Relaxed structures from a DFT study of SiOC(CF3)(CHC(CF3)(O)) adsorbed on Rh(100)

They can include metastable forms and reference structures, such as a clean host or a free molecule. Learned potentials proposed many of the starting structures, and made any amorphous part.

A slab (C5F6HO2Rh125Si), relaxed in rev-vdW-DF2 with the first 75 atoms held:
140
Lattice="13.4753 0 0 0 13.4753 0 0 0 25" pbc="T T F"
Rh 0 0 6
Rh 2.695 0 6
Rh 5.39 0 6
Rh 8.085 0 6
Rh 10.78 0 6
Rh 0 2.695 6
Rh 2.695 2.695 6
Rh 5.39 2.695 6
Rh 8.085 2.695 6
Rh 10.78 2.695 6
Rh 0 5.39 6
Rh 2.695 5.39 6
Rh 5.39 5.39 6
Rh 8.085 5.39 6
Rh 10.78 5.39 6
Rh 0 8.085 6
Rh 2.695 8.085 6
Rh 5.39 8.085 6
Rh 8.085 8.085 6
Rh 10.78 8.085 6
Rh 0 10.78 6
Rh 2.695 10.78 6
Rh 5.39 10.78 6
Rh 8.085 10.78 6
Rh 10.78 10.78 6
Rh 1.348 1.348 7.906
Rh 4.043 1.348 7.906
Rh 6.738 1.348 7.906
Rh 9.433 1.348 7.906
Rh 12.128 1.348 7.906
Rh 1.348 4.043 7.906
Rh 4.043 4.043 7.906
Rh 6.738 4.043 7.906
Rh 9.433 4.043 7.906
Rh 12.128 4.043 7.906
Rh 1.348 6.738 7.906
Rh 4.043 6.738 7.906
Rh 6.738 6.738 7.906
Rh 9.433 6.738 7.906
Rh 12.128 6.738 7.906
Rh 1.348 9.433 7.906
Rh 4.043 9.433 7.906
Rh 6.738 9.433 7.906
Rh 9.433 9.433 7.906
Rh 12.128 9.433 7.906
Rh 1.348 12.128 7.906
Rh 4.043 12.128 7.906
Rh 6.738 12.128 7.906
Rh 9.433 12.128 7.906
Rh 12.128 12.128 7.906
Rh 0 0 9.811
Rh 2.695 0 9.811
Rh 5.39 0 9.811
Rh 8.085 0 9.811
Rh 10.78 0 9.811
Rh 0 2.695 9.811
Rh 2.695 2.695 9.811
Rh 5.39 2.695 9.811
Rh 8.085 2.695 9.811
Rh 10.78 2.695 9.811
Rh 0 5.39 9.811
Rh 2.695 5.39 9.811
Rh 5.39 5.39 9.811
Rh 8.085 5.39 9.811
Rh 10.78 5.39 9.811
Rh 0 8.085 9.811
Rh 2.695 8.085 9.811
Rh 5.39 8.085 9.811
Rh 8.085 8.085 9.811
Rh 10.78 8.085 9.811
Rh 0 10.78 9.811
Rh 2.695 10.78 9.811
Rh 5.39 10.78 9.811
Rh 8.085 10.78 9.811
Rh 10.78 10.78 9.811
Rh 1.349 1.343 11.728
Rh 4.04 1.339 11.731
Rh 12.13 1.345 11.73
Rh 6.734 1.353 11.724
Rh 9.436 1.361 11.72
Rh 1.35 4.045 11.73
Rh 6.734 4.041 11.728
Rh 9.431 4.041 11.722
Rh 12.134 4.039 11.726
Rh 4.041 4.05 11.729
Rh 1.35 6.741 11.736
Rh 6.731 6.729 11.723
Rh 9.417 6.71 11.687
Rh 12.133 6.734 11.726
Rh 4.037 9.429 11.75
Rh 6.727 9.436 11.719
Rh 9.447 9.428 11.7
Rh 1.348 12.123 11.736
Rh 6.727 12.14 11.724
Rh 9.438 12.16 11.691
Rh 4.063 6.767 11.771
Rh 1.337 9.433 11.755
Rh 12.129 9.439 11.753
Rh 4.065 12.093 11.778
Rh 12.127 12.122 11.751
Rh 8.079 0.026 13.537
Rh 10.783 0.027 13.547
Rh 10.774 5.373 13.543
Rh 10.743 8.02 13.531
Rh 8.116 10.807 13.492
Rh 0.008 0.009 13.56
Rh 5.393 0.005 13.561
Rh 0.003 2.692 13.556
Rh 2.696 2.694 13.555
Rh 5.39 2.694 13.558
Rh 8.089 2.702 13.556
Rh 10.778 2.701 13.556
Rh 0.001 5.375 13.558
Rh 2.693 5.391 13.56
Rh 5.392 5.382 13.558
Rh 8.094 5.391 13.55
Rh 2.686 8.081 13.573
Rh 8.092 8.105 13.566
Rh 2.684 10.779 13.575
Rh 13.463 10.796 13.648
Rh 2.691 13.472 13.56
Rh 5.421 8.069 13.653
Rh 13.472 8.052 13.657
Rh 5.423 10.784 13.653
Rh 10.683 10.849 13.691
Si 12 9.395 14.977
O 6.205 9.335 15.195
C 7.568 9.038 15.392
C 8.416 10.284 15.504
C 9.903 10.492 15.692
H 7.84 11.088 15.992
O 10.781 9.462 16.187
F 9.441 12.807 16.266
F 6.748 7.049 16.476
F 8.888 7.445 16.623
C 7.675 8.033 16.561
C 10.143 11.693 16.63
F 11.446 12.046 16.69
F 7.472 8.674 17.74
F 9.75 11.385 17.888

A slab (C5F6HO2Rh125Si), relaxed in rev-vdW-DF2 with the first 75 atoms held:
140
Lattice="13.4753 0 0 0 13.4753 0 0 0 25" pbc="T T F"
Rh 0 0 6
Rh 2.695 0 6
Rh 5.39 0 6
Rh 8.085 0 6
Rh 10.78 0 6
Rh 0 2.695 6
Rh 2.695 2.695 6
Rh 5.39 2.695 6
Rh 8.085 2.695 6
Rh 10.78 2.695 6
Rh 0 5.39 6
Rh 2.695 5.39 6
Rh 5.39 5.39 6
Rh 8.085 5.39 6
Rh 10.78 5.39 6
Rh 0 8.085 6
Rh 2.695 8.085 6
Rh 5.39 8.085 6
Rh 8.085 8.085 6
Rh 10.78 8.085 6
Rh 0 10.78 6
Rh 2.695 10.78 6
Rh 5.39 10.78 6
Rh 8.085 10.78 6
Rh 10.78 10.78 6
Rh 1.348 1.348 7.906
Rh 4.043 1.348 7.906
Rh 6.738 1.348 7.906
Rh 9.433 1.348 7.906
Rh 12.128 1.348 7.906
Rh 1.348 4.043 7.906
Rh 4.043 4.043 7.906
Rh 6.738 4.043 7.906
Rh 9.433 4.043 7.906
Rh 12.128 4.043 7.906
Rh 1.348 6.738 7.906
Rh 4.043 6.738 7.906
Rh 6.738 6.738 7.906
Rh 9.433 6.738 7.906
Rh 12.128 6.738 7.906
Rh 1.348 9.433 7.906
Rh 4.043 9.433 7.906
Rh 6.738 9.433 7.906
Rh 9.433 9.433 7.906
Rh 12.128 9.433 7.906
Rh 1.348 12.128 7.906
Rh 4.043 12.128 7.906
Rh 6.738 12.128 7.906
Rh 9.433 12.128 7.906
Rh 12.128 12.128 7.906
Rh 0 0 9.811
Rh 2.695 0 9.811
Rh 5.39 0 9.811
Rh 8.085 0 9.811
Rh 10.78 0 9.811
Rh 0 2.695 9.811
Rh 2.695 2.695 9.811
Rh 5.39 2.695 9.811
Rh 8.085 2.695 9.811
Rh 10.78 2.695 9.811
Rh 0 5.39 9.811
Rh 2.695 5.39 9.811
Rh 5.39 5.39 9.811
Rh 8.085 5.39 9.811
Rh 10.78 5.39 9.811
Rh 0 8.085 9.811
Rh 2.695 8.085 9.811
Rh 5.39 8.085 9.811
Rh 8.085 8.085 9.811
Rh 10.78 8.085 9.811
Rh 0 10.78 9.811
Rh 2.695 10.78 9.811
Rh 5.39 10.78 9.811
Rh 8.085 10.78 9.811
Rh 10.78 10.78 9.811
Rh 6.734 1.343 11.725
Rh 4.036 1.352 11.738
Rh 9.439 1.358 11.739
Rh 12.125 1.358 11.736
Rh 1.342 4.038 11.745
Rh 4.046 4.046 11.717
Rh 6.731 4.042 11.724
Rh 9.425 4.04 11.725
Rh 12.13 4.052 11.72
Rh 1.351 6.743 11.717
Rh 4.047 6.741 11.723
Rh 6.745 6.739 11.728
Rh 12.127 6.738 11.729
Rh 1.354 9.441 11.723
Rh 4.045 9.436 11.729
Rh 6.74 9.431 11.731
Rh 9.433 9.424 11.731
Rh 12.126 9.435 11.723
Rh 1.349 12.133 11.731
Rh 4.048 12.125 11.722
Rh 6.736 12.128 11.73
Rh 9.428 12.128 11.725
Rh 12.117 12.117 11.708
Rh 1.337 1.364 11.755
Rh 9.458 6.712 11.764
Rh 8.056 2.69 13.547
Rh 0.046 5.435 13.531
Rh 2.716 5.405 13.545
Rh 0.004 8.113 13.542
Rh 10.774 13.461 13.546
Rh 5.399 0 13.556
Rh 10.736 2.643 13.589
Rh 2.708 2.728 13.62
Rh 5.391 2.699 13.558
Rh 5.39 5.388 13.554
Rh 8.074 5.383 13.553
Rh 10.794 5.393 13.64
Rh 2.697 8.087 13.554
Rh 5.392 8.083 13.555
Rh 8.087 8.083 13.559
Rh 10.791 8.085 13.559
Rh 2.696 10.773 13.556
Rh 5.389 10.782 13.555
Rh 8.088 10.78 13.555
Rh 10.783 10.78 13.555
Rh 13.472 10.782 13.552
Rh 2.713 13.453 13.607
Rh 8.083 13.471 13.557
Rh 13.451 13.462 13.568
Rh 13.394 2.795 13.801
Si 1.353 1.343 14.966
O 11.158 3.869 15.214
C 12.396 3.356 15.638
F 13.134 5.655 15.985
C 12.164 2.115 16.452
C 13.088 4.4 16.549
O 0.941 1.248 16.603
H 11.125 1.953 16.749
C 13.087 1.243 16.902
F 0.875 4.066 16.868
F 13.011 12.366 17.102
F 12.396 4.555 17.701
C 12.714 0.049 17.753
F 11.396 0.021 18.051
F 13.405 0.041 18.916

A slab (C5F6HO2Rh125Si), relaxed in rev-vdW-DF2 with the first 75 atoms held:
140
Lattice="13.4753 0 0 0 13.4753 0 0 0 25" pbc="T T F"
Rh 0 0 6
Rh 2.695 0 6
Rh 5.39 0 6
Rh 8.085 0 6
Rh 10.78 0 6
Rh 0 2.695 6
Rh 2.695 2.695 6
Rh 5.39 2.695 6
Rh 8.085 2.695 6
Rh 10.78 2.695 6
Rh 0 5.39 6
Rh 2.695 5.39 6
Rh 5.39 5.39 6
Rh 8.085 5.39 6
Rh 10.78 5.39 6
Rh 0 8.085 6
Rh 2.695 8.085 6
Rh 5.39 8.085 6
Rh 8.085 8.085 6
Rh 10.78 8.085 6
Rh 0 10.78 6
Rh 2.695 10.78 6
Rh 5.39 10.78 6
Rh 8.085 10.78 6
Rh 10.78 10.78 6
Rh 1.348 1.348 7.906
Rh 4.043 1.348 7.906
Rh 6.738 1.348 7.906
Rh 9.433 1.348 7.906
Rh 12.128 1.348 7.906
Rh 1.348 4.043 7.906
Rh 4.043 4.043 7.906
Rh 6.738 4.043 7.906
Rh 9.433 4.043 7.906
Rh 12.128 4.043 7.906
Rh 1.348 6.738 7.906
Rh 4.043 6.738 7.906
Rh 6.738 6.738 7.906
Rh 9.433 6.738 7.906
Rh 12.128 6.738 7.906
Rh 1.348 9.433 7.906
Rh 4.043 9.433 7.906
Rh 6.738 9.433 7.906
Rh 9.433 9.433 7.906
Rh 12.128 9.433 7.906
Rh 1.348 12.128 7.906
Rh 4.043 12.128 7.906
Rh 6.738 12.128 7.906
Rh 9.433 12.128 7.906
Rh 12.128 12.128 7.906
Rh 0 0 9.811
Rh 2.695 0 9.811
Rh 5.39 0 9.811
Rh 8.085 0 9.811
Rh 10.78 0 9.811
Rh 0 2.695 9.811
Rh 2.695 2.695 9.811
Rh 5.39 2.695 9.811
Rh 8.085 2.695 9.811
Rh 10.78 2.695 9.811
Rh 0 5.39 9.811
Rh 2.695 5.39 9.811
Rh 5.39 5.39 9.811
Rh 8.085 5.39 9.811
Rh 10.78 5.39 9.811
Rh 0 8.085 9.811
Rh 2.695 8.085 9.811
Rh 5.39 8.085 9.811
Rh 8.085 8.085 9.811
Rh 10.78 8.085 9.811
Rh 0 10.78 9.811
Rh 2.695 10.78 9.811
Rh 5.39 10.78 9.811
Rh 8.085 10.78 9.811
Rh 10.78 10.78 9.811
Rh 1.353 1.347 11.735
Rh 6.734 1.345 11.736
Rh 9.43 1.346 11.73
Rh 12.132 1.346 11.728
Rh 6.742 4.038 11.726
Rh 9.437 4.036 11.726
Rh 12.13 4.041 11.73
Rh 1.315 6.732 11.691
Rh 4.047 6.723 11.699
Rh 9.435 6.739 11.722
Rh 12.114 6.735 11.72
Rh 6.765 6.754 11.688
Rh 1.335 9.443 11.724
Rh 4.039 9.444 11.718
Rh 6.746 9.44 11.723
Rh 9.434 9.436 11.728
Rh 12.122 9.437 11.724
Rh 4.046 12.133 11.75
Rh 9.425 12.129 11.729
Rh 12.136 12.13 11.731
Rh 4.042 1.358 11.755
Rh 1.353 4.043 11.751
Rh 4.037 4.042 11.753
Rh 1.382 12.106 11.778
Rh 6.708 12.107 11.772
Rh 5.456 5.428 13.531
Rh 8.103 5.397 13.543
Rh 13.448 5.387 13.547
Rh 2.668 8.054 13.491
Rh 13.449 8.092 13.537
Rh 0.003 0.004 13.56
Rh 2.696 0.011 13.575
Rh 5.394 0.009 13.573
Rh 8.085 0.003 13.56
Rh 10.781 -0.001 13.555
Rh 2.679 2.707 13.648
Rh 8.1 2.694 13.558
Rh 10.783 2.693 13.556
Rh 13.467 2.687 13.56
Rh 10.774 5.392 13.556
Rh 5.37 8.078 13.567
Rh 8.084 8.077 13.55
Rh 10.773 8.082 13.556
Rh 8.093 10.778 13.558
Rh 10.781 10.78 13.558
Rh 13.471 10.778 13.56
Rh 5.423 2.699 13.657
Rh 2.625 5.487 13.691
Rh 2.691 10.748 13.653
Rh 5.406 10.75 13.653
Si 4.08 4.171 14.977
O 4.136 9.966 15.196
C 4.434 8.603 15.392
C 3.189 7.753 15.504
C 2.982 6.266 15.691
H 2.382 8.328 15.988
O 4.011 5.388 16.188
F 0.666 6.728 16.265
F 6.424 9.422 16.473
C 1.78 6.025 16.628
F 6.03 7.28 16.615
C 5.441 8.493 16.559
F 1.427 4.723 16.688
F 4.804 8.694 17.741
F 2.088 6.417 17.887

A slab (C5F6HO2Rh125Si), relaxed in rev-vdW-DF2 with the first 75 atoms held:
140
Lattice="13.4753 0 0 0 13.4753 0 0 0 25" pbc="T T F"
Rh 0 0 6
Rh 2.695 0 6
Rh 5.39 0 6
Rh 8.085 0 6
Rh 10.78 0 6
Rh 0 2.695 6
Rh 2.695 2.695 6
Rh 5.39 2.695 6
Rh 8.085 2.695 6
Rh 10.78 2.695 6
Rh 0 5.39 6
Rh 2.695 5.39 6
Rh 5.39 5.39 6
Rh 8.085 5.39 6
Rh 10.78 5.39 6
Rh 0 8.085 6
Rh 2.695 8.085 6
Rh 5.39 8.085 6
Rh 8.085 8.085 6
Rh 10.78 8.085 6
Rh 0 10.78 6
Rh 2.695 10.78 6
Rh 5.39 10.78 6
Rh 8.085 10.78 6
Rh 10.78 10.78 6
Rh 1.348 1.348 7.906
Rh 4.043 1.348 7.906
Rh 6.738 1.348 7.906
Rh 9.433 1.348 7.906
Rh 12.128 1.348 7.906
Rh 1.348 4.043 7.906
Rh 4.043 4.043 7.906
Rh 6.738 4.043 7.906
Rh 9.433 4.043 7.906
Rh 12.128 4.043 7.906
Rh 1.348 6.738 7.906
Rh 4.043 6.738 7.906
Rh 6.738 6.738 7.906
Rh 9.433 6.738 7.906
Rh 12.128 6.738 7.906
Rh 1.348 9.433 7.906
Rh 4.043 9.433 7.906
Rh 6.738 9.433 7.906
Rh 9.433 9.433 7.906
Rh 12.128 9.433 7.906
Rh 1.348 12.128 7.906
Rh 4.043 12.128 7.906
Rh 6.738 12.128 7.906
Rh 9.433 12.128 7.906
Rh 12.128 12.128 7.906
Rh 0 0 9.811
Rh 2.695 0 9.811
Rh 5.39 0 9.811
Rh 8.085 0 9.811
Rh 10.78 0 9.811
Rh 0 2.695 9.811
Rh 2.695 2.695 9.811
Rh 5.39 2.695 9.811
Rh 8.085 2.695 9.811
Rh 10.78 2.695 9.811
Rh 0 5.39 9.811
Rh 2.695 5.39 9.811
Rh 5.39 5.39 9.811
Rh 8.085 5.39 9.811
Rh 10.78 5.39 9.811
Rh 0 8.085 9.811
Rh 2.695 8.085 9.811
Rh 5.39 8.085 9.811
Rh 8.085 8.085 9.811
Rh 10.78 8.085 9.811
Rh 0 10.78 9.811
Rh 2.695 10.78 9.811
Rh 5.39 10.78 9.811
Rh 8.085 10.78 9.811
Rh 10.78 10.78 9.811
Rh 1.332 1.337 11.699
Rh 4.05 1.35 11.725
Rh 6.739 1.348 11.729
Rh 9.429 1.347 11.732
Rh 12.12 1.343 11.722
Rh 6.733 4.045 11.745
Rh 9.427 4.038 11.729
Rh 12.126 4.042 11.725
Rh 1.353 4.054 11.737
Rh 4.043 4.057 11.748
Rh 1.339 6.74 11.72
Rh 4.04 6.737 11.742
Rh 6.74 6.737 11.726
Rh 9.431 6.735 11.725
Rh 12.134 6.73 11.736
Rh 1.344 9.447 11.72
Rh 4.034 9.43 11.733
Rh 6.739 9.434 11.722
Rh 9.442 9.431 11.731
Rh 1.344 12.135 11.719
Rh 4.049 12.133 11.72
Rh 6.74 12.131 11.728
Rh 9.433 12.125 11.73
Rh 12.124 12.12 11.727
Rh 12.152 9.405 11.765
Rh 2.69 0.008 13.547
Rh 2.664 2.674 13.542
Rh 13.469 2.677 13.541
Rh 5.414 8.1 13.544
Rh 2.698 10.821 13.541
Rh 0.002 0.003 13.551
Rh 8.084 -0.001 13.556
Rh 5.402 2.666 13.632
Rh 8.094 2.692 13.561
Rh 10.781 2.692 13.557
Rh 13.442 5.348 13.562
Rh 5.414 5.403 13.633
Rh 8.097 5.393 13.56
Rh 10.766 5.385 13.558
Rh 8.089 8.084 13.554
Rh 10.775 8.073 13.56
Rh 13.449 8.054 13.645
Rh 2.725 8.165 13.561
Rh 0.004 10.792 13.553
Rh 5.395 10.786 13.553
Rh 8.085 10.777 13.554
Rh 10.782 10.778 13.559
Rh 5.388 13.463 13.556
Rh 10.782 13.473 13.556
Rh 2.67 5.53 13.768
Si 3.975 3.992 14.969
O 1.484 7.729 15.208
C 2.2 6.607 15.592
C 1.42 5.483 16.161
F 3.845 8.303 16.181
H 0.358 5.674 16.345
O 3.227 3.897 16.522
C 3.278 7.141 16.596
F 1.065 2.136 16.739
C 1.958 4.329 16.665
F 4.293 6.289 16.851
C 1.102 3.321 17.407
F 13.302 3.745 17.553
F 2.671 7.409 17.778
F 1.604 3.07 18.636
